With optB88-vdW on rev-vdW-DF2 geometries, we obtain for an ordered monolayer of the amine C4H11N (R-NH2 → RNH2*, R = butyl) on bare TiN(100) (remark: not checked against measurements; a small difference, which magnifies errors) a reaction energy per added molecule (on going from 3.20 to 3.74 per nm², negative if favourable) of -0.8 eV and a reaction energy per added molecule (on going from 3.74 to 4.48 per nm², negative if favourable) of -1.1 eV.
Calculations on the reaction Ni(iPr-amd)2(g) + AlI3(g) + 1/2 H2(g) → NiAl(s) + 2 CH3CH(CH3)NC(CH3)NC(CH3)CH3(g) + 3 HI(g) (iPr-amd: N,N'-diisopropylacetamidinate) with RPBE//rev-vdW-DF2 (remark: this method missed its lab check, putting depositions too far uphill) yield an electronic reaction energy of 1.49 eV, a reaction free energy with each gas at 1 bar (200 °C) of -0.92 eV, a reaction free energy with each gas at 1 bar (300 °C) of -1.34 eV and a reaction free energy with each gas at 1 bar (400 °C) of -1.76 eV.